{"formula": "C6H8P2O4", "sg": "P21/c", "xc": "DFT-LDA", "remark": "doubtful: it includes the strain energy of another functional's geometry", "E_form [eV atom⁻¹]": -0.43}
{"formula": "HgZnS2", "sg": "R3m", "xc": "DFT (PBEsol)", "unit-cell parameter a [Å]": 3.956, "cell parameter along the c axis [Å]": 19.66, "density [g/cm3]": 6.170, "nearest-neighbor distance averaged over all atoms [Å]": 2.376}